{"formula": "Fe₂RhO₆", "sg": "P4₂/mnm, #136", "xc": "r2SCAN+U", "real permittivity ε′ at 633 nm": 3.5, "imaginary part of the dielectric function at 633 nm": 10}
{"formula": "ZrIr", "sg": "Cmcm", "xc": "r2SCAN", "bare Drude plasma energy [eV]": 4.27, "lowest principal unscreened plasma frequency [eV]": 2.41, "energy of the lowest plasmon mode [eV]": 13.60, "solar absorptance of an opaque sample [%]": 44, "luminous transmittance T_lum for a 10 nm thin film [%]": 21, "energy width ΔE of the hyperbolic window [eV]": 0.00}
{"formula": "C₁₂H₁₂N₄S₂", "sg": "P2₁/c, #14", "xc": "r2SCAN+rVV10", "ΔHf [eV atom⁻¹]": 0.0}
{"formula": "MgFeAl₆Si₂O₁₂(BO₃)₂", "sg": "Pmc2₁, #26", "xc": "r2SCAN+U", "zz component of the Mg electric-field-gradient tensor in its principal axis system [×10²¹ V/m²]": 0.89, "ηQ(Mg)": 0.57, "abs(CQ) for Mg [MHz]": 4.28, "frequency of the uppermost Mg NQR line [MHz]": 1.21, "zz component of the Fe electric-field-gradient tensor in its principal axis system [×10²¹ V/m²]": 18.2, "ηQ(Fe)": 0.00}
{"formula": "RbAg(NO₃)₂", "sg": "P2₁/c, #14", "xc": "r2SCAN", "energy separation ΔE to the next valence band [eV]": 0.00}
{"formula": "Mn₃CrS₆", "sg": "R3̄, #148", "xc": "r2SCAN", "bulk elastic modulus [GPa]": 62}
{"formula": "Pd₃Zn₂In₂", "sg": "C2/m, #12", "xc": "r2SCAN", "number of electrons in occupied 5p states per In atom": 2.4, "occupied In 5p band center relative to the Fermi level [eV]": -3.72}
{"formula": "NiV3O8", "sg": "C2", "xc": "r2SCAN+U", "single-crystal elastic constant C46 [GPa]": -0.1}
{"formula": "CaMn3Br8", "sg": "R-3m", "xc": "r2SCAN+U+rVV10", "avg. spin mag. moment per Mn (own + induced) [Bohr magnetons]": 5}
{"formula": "La2Pd4GaGe3", "sg": "P-4m2", "xc": "r2SCAN", "bulk elastic modulus [GPa]": 116}
{"formula": "MgRhIrIn", "sg": "F4̄3m, #216", "xc": "r2SCAN", "Bader volume averaged over Mg sites [Å3]": 5.0, "Bader volume averaged over Rh sites [Å3]": 19.6, "Bader volume averaged over Ir sites [Å3]": 23.4, "Bader volume averaged over In sites [Å3]": 14.5}
{"formula": "beryllium hydroxide (Be(OH)₂)", "sg": "P4₁2₁2, #92", "xc": "r2SCAN", "electron effective mass [m_0]": 0.53}
{"formula": "YbZr₄S₈", "sg": "R3̄m, #166", "xc": "r2SCAN", "ΔHf [eV atom⁻¹]": -1.9}
{"formula": "Rb3KAu6S5", "sg": "P31m", "xc": "r2SCAN+rVV10", "electron effective mass [m_0]": 0.64}
{"formula": "paramontroseite vanadium dioxide", "xc": "r2SCAN+U", "solar absorptance of an opaque sample [%]": 71, "luminous transmittance T_lum for a 10 nm thin film [%]": 83, "energy width ΔE of the hyperbolic window [eV]": 0.00, "average interband contribution to Im(ε) in the 800–2500 nm range": 11}
{"formula": "LaAl₅", "sg": "P6/mmm, #191", "xc": "r2SCAN", "CIELAB lightness L*": 86, "colour parameter a*": -1, "yellowness (b*)": 0.00, "chroma in the CIE L*a*b* colour space": 1}